PBEsol run on Li₂MgY₃S₆ (space group C2/m) finished: average DOS within approximately ±0.4 eV of the Fermi level = 0.219 states/eV per atom, Hill-averaged shear modulus G_H = 40.88 GPa, VRH-averaged elastic modulus E = 101.4 GPa, ν_H = 0.240, polycrystalline longitudinal sound velocity = 5.779 km s⁻¹, speed of sound (shear waves, polycrystal) = 3.378 km s⁻¹